First-principles data

| Formula | Space group | Case | Functional | Result |
|---|---|---|---|---|
| lanthanum nickel boride (La3Ni13B2) | P6/mmm | (0001) facet | r2SCAN | r²SCAN ΔE_ads(H) -0.913 eV; E_ads of CO (r2SCAN) -2.19 eV; r²SCAN adsorption energy difference ΔE_H − ΔE_CO 1.28 eV |
| copper cobalt oxide (Cu6CoO8) | Fm-3m | (111) facet | r2SCAN | r²SCAN ΔE_ads(H) -1.55 eV; E_ads of CH3 (r2SCAN) -0.30 eV; r²SCAN adsorption energy difference ΔE_H − ΔE_CH3 -1.25 eV |
| FeSi | Pm-3m | (110) surface | r2SCAN | r²SCAN ΔE_ads(H) -0.19 eV; r²SCAN ΔE_ads(N) -0.12 eV; hydrogen adsorption energy minus nitrogen adsorption energy with the r2SCAN meta-GGA functional -0.08 eV |
| rocksalt NbC(100) | - | slab: large | r2SCAN | r²SCAN ΔE_ads(H) 0.275 eV |
| Hf2Ti2N3 | C2/m | (31-1) surface | r2SCAN | r²SCAN ΔE_ads(H) -0.85 eV; r²SCAN ΔE_ads(S) -3.69 eV; hydrogen adsorption energy minus sulfur adsorption energy with the r2SCAN meta-GGA functional 2.84 eV |
| MgPd5Se | P4/mmm | (001) surface | r2SCAN | r²SCAN ΔE_ads(H) -0.80 eV; E_ads of CO (r2SCAN) -1.843 eV; r²SCAN adsorption energy difference ΔE_H − ΔE_CO 1.04 eV |
| hexagonal Pd2Ge(11-21) | P-62m | - | r2SCAN | r²SCAN ΔE_ads(H) -0.52 eV; E_ads of CO (r2SCAN) -1.468 eV; r²SCAN adsorption energy difference ΔE_H − ΔE_CO 0.95 eV |
| titanium tantalum carbide (TiTa5C6) | C2/m | - | r2SCAN | r²SCAN ΔE_ads(H) 0.041 eV |
| Hf2CSb | P63/mmc | (0001) surface | r2SCAN | r²SCAN ΔE_ads(H) -1.55 eV; r²SCAN ΔE_ads(N) -2.98 eV; hydrogen adsorption energy minus nitrogen adsorption energy with the r2SCAN meta-GGA functional 1.43 eV |
| intermetallic Hf5Sn4(11-22) | P6_3/mcm | slab: large | r2SCAN | r²SCAN ΔE_ads(H) -1.22 eV |
| In2Ir2O7 | Fd-3m | (110) surface, slab: large | r2SCAN | r²SCAN ΔE_ads(H) -1.78 eV; E_ads of CH3 (r2SCAN) -0.35 eV; r²SCAN adsorption energy difference ΔE_H − ΔE_CH3 -1.43 eV |
| chromium aluminum boride (Cr3AlB4) | Pmmm | (001) facet | r2SCAN | r²SCAN ΔE_ads(H) -0.466 eV |
| intermetallic Gd2Pd2In(201) | P4/mbm | - | r2SCAN | r²SCAN ΔE_ads(H) -0.52 eV; r²SCAN ΔE_ads(N) -0.82 eV; hydrogen adsorption energy minus nitrogen adsorption energy with the r2SCAN meta-GGA functional 0.293 eV |
| intermetallic MgCu8(301) | I4/mmm | slab: large | r2SCAN | r²SCAN ΔE_ads(H) -0.39 eV; r²SCAN ΔE_ads(S) -1.63 eV; hydrogen adsorption energy minus sulfur adsorption energy with the r2SCAN meta-GGA functional 1.23 eV |
| intermetallic Pt2Cu(102) | Pnma | - | r2SCAN | r²SCAN ΔE_ads(H) -0.67 eV; E_ads of OOH (r2SCAN) 3.316 eV; r²SCAN adsorption energy difference ΔE_H − ΔE_OOH -3.99 eV |
| intermetallic NdCuIn(11-21) | P-62m | - | r2SCAN | r²SCAN ΔE_ads(H) -0.92 eV; E_ads of CH3 (r2SCAN) 0.02 eV; r²SCAN adsorption energy difference ΔE_H − ΔE_CH3 -0.94 eV |